Within r2SCAN+U, CuCoAlO4 in P4122 is found to have an electron density of states mass of 7.8 m_e, an effective density of conduction states at 300 K of 5.5e+20 per cm³, a distance to the next conduction band of its spin of 0.00 eV, a hole mass of 4.9 m_e, a hole density of states mass of 5.3 m_e and an effective density of valence states at 300 K of 3e+20 per cm³. Within r2SCAN+rVV10, C21H13N3O2 in P-1 is found to have an electron density of states mass of 7.8 m_e, an effective density of conduction states at 300 K of 5.4e+20 per cm³, a distance to the next conduction band of 0.17 eV, a hole mass of 8.8 m_e, a hole density of states mass of 7.4 m_e and an effective density of valence states at 300 K of 5.1e+20 per cm³. SrCeTcN4 in P21/m was studied in r2SCAN meta-GGA, where its electron density of states mass equals 2.6 m_e, its effective density of conduction states at 300 K equals 1.1e+20 per cm³, its distance to the next conduction band of its spin equals 0.18 eV, its hole mass equals 13 m_e, its hole density of states mass equals 9.0 m_e and its effective density of valence states at 300 K equals 6.8e+20 per cm³. MgV2O6 in P21 was studied in r2SCAN meta-GGA, where its electron density of states mass equals 3.3 m_e, its effective density of conduction states at 300 K equals 1.5e+20 per cm³, its distance to the next conduction band equals 0.22 eV, its hole mass equals 2.3 m_e, its hole density of states mass equals 4.1 m_e and its effective density of valence states at 300 K equals 2.1e+20 per cm³. ordered Na0.5Li0.5NbTe2 in P-3m1 was studied in r2SCAN meta-GGA, where its electron density of states mass equals 2.0 m_e, its effective density of conduction states at 300 K equals 6.9e+19 per cm³, its distance to the next conduction band equals 0.42 eV, its hole mass equals 0.84 m_e, its hole density of states mass equals 0.84 m_e and its effective density of valence states at 300 K equals 1.9e+19 per cm³. Within r2SCAN+rVV10, C12H8N4O9 in P-1 is found to have an electron density of states mass of 7.1 m_e, an effective density of conduction states at 300 K of 4.8e+20 per cm³, a distance to the next conduction band of 0.01 eV, a hole density of states mass of 14 m_e, an effective density of valence states at 300 K of 1.4e+21 per cm³ and a distance to the next valence band of 0.06 eV. Within r2SCAN+rVV10, Cs2N2Te in R-3m is found to have an electron density of states mass of 2.6 m_e, an effective density of conduction states at 300 K of 1e+20 per cm³, a distance to the next conduction band of 0.00 eV, a hole mass of 2.0 m_e, a hole density of states mass of 5.3 m_e and an effective density of valence states at 300 K of 3.1e+20 per cm³. Within r2SCAN meta-GGA, PrNdNb2O8 in I-4 is found to have an electron density of states mass of 8.2 m_e, an effective density of conduction states at 300 K of 5.9e+20 per cm³, a distance to the next conduction band of 0.01 eV, a hole mass of 3.1 m_e, a hole density of states mass of 7.3 m_e and an effective density of valence states at 300 K of 4.9e+20 per cm³. Within r2SCAN+U, MnOF in P41212 is found to have an electron density of states mass of 0.80 m_e, an effective density of conduction states at 300 K of 1.8e+19 per cm³, a distance to the next conduction band of its spin of 1.29 eV, a distance to the conduction bottom of the other spin of 2.63 eV, a hole mass of 5.5 m_e and a hole density of states mass of 4.0 m_e. Within r2SCAN+rVV10, K3Pr2HoSe6 in C2/m is found to have an electron density of states mass of 1.4 m_e, an effective density of conduction states at 300 K of 4e+19 per cm³, a distance to the next conduction band of 0.34 eV, a hole mass of 0.74 m_e, a hole density of states mass of 1.4 m_e and an effective density of valence states at 300 K of 4e+19 per cm³. Fe4O2(O3)(AsO4)3(O2)2 in Cmm2 was studied in r2SCAN+U, where its electron density of states mass equals 12 m_e, its effective density of conduction states at 300 K equals 9.9e+20 per cm³, its distance to the next conduction band of its spin equals 0.35 eV, its hole density of states mass equals 24 m_e, its effective density of valence states at 300 K equals 2.9e+21 per cm³ and its distance to the next valence band of its spin equals 0.00 eV. Within r2SCAN meta-GGA, Ba2HfTcO6 in Fm-3m is found to have an electron density of states mass of 1.7 m_e, an effective density of conduction states at 300 K of 5.7e+19 per cm³, a distance to the next conduction band of its spin of 0.65 eV, a hole mass of 2.1 m_e, a hole density of states mass of 3.4 m_e and an effective density of valence states at 300 K of 1.6e+20 per cm³. Within r2SCAN meta-GGA, K4Pu3ZrO12 in Im-3m is found to have an electron density of states mass of 11 m_e, an effective density of conduction states at 300 K of 9.6e+20 per cm³, a distance to the next conduction band of its spin of 0.02 eV, a hole mass of 12 m_e, a hole density of states mass of 6.2 m_e and an effective density of valence states at 300 K of 3.9e+20 per cm³. Ba2HoInS5 in Cmc21 was studied in r2SCAN+rVV10, where its electron density of states mass equals 0.36 m_e, its effective density of conduction states at 300 K equals 5.5e+18 per cm³, its distance to the next conduction band equals 0.31 eV, its hole mass equals 1.4 m_e, its hole density of states mass equals 1.7 m_e and its effective density of valence states at 300 K equals 5.6e+19 per cm³. Within r2SCAN+rVV10, Rb2AcNpSe4 in P2/m is found to have an electron density of states mass of 0.46 m_e, an effective density of conduction states at 300 K of 7.8e+18 per cm³, a distance to the next conduction band of its spin of 0.09 eV, a distance to the conduction bottom of the other spin of 0.28 eV, a hole mass of 0.84 m_e and a hole density of states mass of 1.1 m_e. Within r2SCAN+rVV10, C12H12Cl4Cu2N6 in C2/c is found to have an electron density of states mass of 10 m_e, an effective density of conduction states at 300 K of 8.1e+20 per cm³, a distance to the next conduction band of its spin of 0.00 eV, a hole mass of 11 m_e, a hole density of states mass of 7.5 m_e and an effective density of valence states at 300 K of 5.1e+20 per cm³.